* MgS2SeZn2 (P3m1, #156): PET-MAD-S 1.6 (machine-learned potential) bulk modulus 64 GPa
* MoP4TaW2 (P-6m2, #187): PET-OMat-S (machine-learned potential) bulk modulus 216 GPa
* AlCdInSe3Te (P1, #1): GGA-PBEsol bulk modulus 32 GPa
* AuCuPtTi (I-4m2, #119): PET-MAD-S 1.6 (machine-learned potential) bulk modulus 171 GPa
* In3GaSbAs3 (Amm2): LDA bulk modulus 58 GPa
* Ba2CaO8V2 (R-3m, #166): GGA-PBEsol bulk modulus 84 GPa
* BiLuO2S (P3m1, #156): PET-OMAD-S (machine-learned potential) bulk modulus 100 GPa
* AlFeMn2 (F-43m, #216): GGA-PBEsol (remark: doubtful) bulk modulus 175 GPa
* CuNiTe (F-43m, #216): SevenNet-l3i5 (machine-learned potential) bulk modulus 96 GPa
* CdCuOS (P4/nmm, #129): r²SCAN bulk modulus 64 GPa
* AgCu2Ti (I-4m2, #119): GGA-PBEsol bulk modulus 147 GPa
* Pd5Au (P4/mmm): GGA-PBEsol bulk modulus 199 GPa
* Sr4SbPBr2 (I-4m2): PET-OMAD-S (machine-learned potential) bulk modulus 26 GPa
* Au2InY3 (P4/mmm, #123): HSE bulk modulus 76 GPa
* At4Ca3I2 (P-1, #2): rVV10 bulk modulus 16 GPa
* AlMo2W (Ama2, #40): GGA-PBEsol bulk modulus 248 GPa
* MoPt8W (P4/m, #83): GGA-PBEsol bulk modulus 303 GPa
* Ga2N4ZnZr (I-4, #82): PBEsol0 bulk modulus 184 GPa
* GeInLaSi (P3m1, #156): HSE bulk modulus 66 GPa
* In4SnTe7 (P-3m1, #164): rVV10 bulk modulus 35 GPa
* AlCl6In (C2, #5): rVV10 bulk modulus 20 GPa
* Ag2LaY (Fm-3m, #225): PET-OMat-S (machine-learned potential) bulk modulus 56 GPa
* CoGe4Mn2NiY2 (C222, #21): MACE-MPA-0 (machine-learned potential) bulk modulus 98 GPa
* AgCsSe2Zn (Cmme, #67): N12 bulk modulus 17 GPa